formula, symmetry, method, pressure derivative of the highest zone-centre vibrational frequency [cm⁻¹ per GPa], mode Grüneisen parameter γ_i for the highest zone-centre optical mode, pressure slope dν/dP of the highest-wavenumber Raman band [cm⁻¹ per GPa], minimum Grüneisen parameter of zone-center modes above 50 cm⁻¹, bulk modulus under hydrostatic pressure [GPa], maximum zone-center phonon frequency without the nonanalytic correction [cm-1]
Be4P2Te, "P42/nmc, no. 137", r²SCAN+rVV10, 6.62, 0.88, 7.63, -2.37, 83, 621